Computed values

OFR2 predicts that Na₅LiO₆ (space group R32, rhombohedral) (remark: doubtful: the cell and its end members may not have kept one structure) has an enthalpy of mixing ΔH_mix from the P6̄m2 end members LiO and NaO of 64.69 meV atom⁻¹.
RPA@r2SCAN predicts that NaLiO2 (space group P-6m2) (remark: doubtful: it includes the strain energy of another functional's geometry) has an enthalpy of mixing ΔH_mix from the P6̄m2 end members LiO and NaO of 175.2 meV atom⁻¹.
RPA@r2SCAN gives NaLi₅O₆ (space group R32, rhombohedral) (remark: doubtful: it includes the strain energy of another functional's geometry) an enthalpy of mixing ΔH_mix from the P6̄m2 end members LiO and NaO of 52.82 meV atom⁻¹.